Simulation summary

When orthorhombic AgAuZn$_{2}$Zr$_{2}$ (No. 38) is calculated with SevenNet-0 (machine-learned potential), the Γ-point frequency of the computational cell's topmost phonon branch is 191.2 cm⁻¹ and the mixing energy relative to ZrAgZn and ZrAuZn in the P-6m2 structure is -16.78 meV atom⁻¹.
When monoclinic Hg$_{2}$MgSe$_{3}$ (No. 8) is calculated with PBEsol, the Γ-point frequency of the computational cell's topmost phonon branch is 278.8 cm⁻¹.
When monoclinic MoPt$_{5}$ (No. 10) is calculated with EAM (force field), the Γ-point frequency of the computational cell's topmost phonon branch is 178.4 cm⁻¹.
When CaBi2O4 (C2/m) is calculated with r²SCAN+D3(BJ), the Γ-point frequency of the computational cell's topmost phonon branch is 683.6 cm⁻¹.
We ran r²SCAN on tetragonal FH$_{2}$Na$_{3}$ (No. 139) and found that its Γ-point frequency of the computational cell's topmost phonon branch is 920.9 cm⁻¹.
We ran HSE06 on tetragonal BrCs$_{2}$F$_{2}$I (No. 107) and found that its Γ-point frequency of the computational cell's topmost phonon branch is 276.2 cm⁻¹.
We ran PBEsol on tetragonal BrILa$_{2}$O$_{2}$ (No. 99) (remark: doubtful: it relaxed to a cell whose proportions differ from the given one's by over 8%) and found that its Γ-point frequency of the computational cell's topmost phonon branch is 521.5 cm⁻¹.
We ran SevenNet-l3i5 (machine-learned potential) on monoclinic AlAs$_{6}$Ga$_{3}$In$_{3}$Sb (No. 8) and found that its Γ-point frequency of the computational cell's topmost phonon branch is 312.5 cm⁻¹ and its mixing energy relative to In$_{3}$Ga$_{4}$SbAs$_{6}$ and In$_{3}$Al$_{4}$SbAs$_{6}$ in the Cm structure is -2.573 meV atom⁻¹.
When Eu2O2Se (P-3m1) is calculated with SevenNet-l3i5 (machine-learned potential), the Γ-point frequency of the computational cell's topmost phonon branch is 424.4 cm⁻¹.
When tetragonal NiTi$_{2}$V$_{2}$Zn (No. 119) is calculated with SevenNet-l3i5 (machine-learned potential) (remark: doubtful: it relaxed to a cell whose proportions differ from the given one's by over 8%), the Γ-point frequency of the computational cell's topmost phonon branch is 252.0 cm⁻¹ and the mixing energy relative to Ti$_{4}$NiZn and V$_{4}$NiZn in the P4/mmm structure is 8.511 meV atom⁻¹.
When rhombohedral LuNaS$_{2}$ (No. 166) is calculated with PBEsol, the Γ-point frequency of the computational cell's topmost phonon branch is 283.2 cm⁻¹.
We ran r²SCAN on monoclinic AsNbPTa (No. 8) and found that its Γ-point frequency of the computational cell's topmost phonon branch is 388.0 cm⁻¹ and its mixing energy relative to Nb$_{2}$AsP and Ta$_{2}$AsP in the Cm structure is 0.830 meV atom⁻¹.
When tetragonal AsBi$_{2}$In$_{4}$P (No. 82) is calculated with r²SCAN, the Γ-point frequency of the computational cell's topmost phonon branch is 292.9 cm⁻¹ and the mixing energy relative to In$_{2}$AsBi and In$_{2}$PBi in the I-42d structure is 0.494 meV atom⁻¹.
We ran r²SCAN on tetragonal CdPb$_{4}$Se$_{5}$ (No. 87) and found that its Γ-point frequency of the computational cell's topmost phonon branch is 142.2 cm⁻¹.
When hcp Ag is calculated with SevenNet-0 (machine-learned potential), the Γ-point frequency of the computational cell's topmost phonon branch is 154.9 cm⁻¹.
When monoclinic Bi$_{3}$Ge$_{2}$Mg$_{2}$P (No. 5) is calculated with PBEsol, the Γ-point frequency of the computational cell's topmost phonon branch is 349.4 cm⁻¹.
We ran r²SCAN on KCaI3 (R-3) and found that its Γ-point frequency of the computational cell's topmost phonon branch is 190.2 cm⁻¹.
When orthorhombic N$_{3}$P$_{3}$Rb$_{2}$ (No. 69) is calculated with BEEF-vdW, the Γ-point frequency of the computational cell's topmost phonon branch is 1338 cm⁻¹.
We ran HSE06+D3(BJ) on monoclinic ordered Ga$_{2}$Se$_{2.5}$S$_{0.5}$ (No. 8) and found that its Γ-point frequency of the computational cell's topmost phonon branch is 366.2 cm⁻¹ and its mixing energy relative to Ga$_{2}$S$_{3}$ and Ga$_{2}$Se$_{3}$ in the Cmc21 structure is 6.433 meV atom⁻¹.
When Li2SiSeS2 (Cc) is calculated with r²SCAN, the Γ-point frequency of the computational cell's topmost phonon branch is 587.3 cm⁻¹ and the mixing energy relative to Li$_{2}$SiSe$_{3}$ and Li$_{2}$SiS$_{3}$ in the Cc structure is -10.09 meV atom⁻¹.
When monoclinic AgCu$_{2}$Lu$_{3}$O$_{6}$ (No. 12) is calculated with HSE06, the Γ-point frequency of the computational cell's topmost phonon branch is 659.6 cm⁻¹ and the mixing energy relative to LuCuO$_{2}$ and LuAgO$_{2}$ in the R-3m structure is 13.70 meV atom⁻¹.
When cubic AsCu$_{3}$ (No. 221) is calculated with PBEsol, the Γ-point frequency of the computational cell's topmost phonon branch is 346.5 cm⁻¹.
We ran PBEsol on rhombohedral BaO$_{3}$Pb (No. 148) and found that its Γ-point frequency of the computational cell's topmost phonon branch is 520.3 cm⁻¹.
When monoclinic CsF$_{4}$KO$_{2}$W (No. 8) is calculated with r²SCAN, the Γ-point frequency of the computational cell's topmost phonon branch is 881.3 cm⁻¹ and the mixing energy relative to Cs$_{2}$WO$_{2}$F$_{4}$ and K$_{2}$WO$_{2}$F$_{4}$ in the C2/m structure is 14.51 meV atom⁻¹.